DFT-PBE gives CdHgSe2 (R3m) a calculated E_gap of 0.00 eV. HSE06@PBE predicts that an atomically thin sheet of ordered W0.5Mo0.5S2 (at the lattice parameters of WMoSe4) has a calculated E_gap of 1.34 eV. vdW-DF-cx predicts that the magnesium tin oxide MgSn5O6 (P4mm) has a calculated E_gap of 0.47 eV. r2SCAN+D3(BJ) predicts that Zn4Te3Se (P-43m) has a calculated E_gap of 1.68 eV.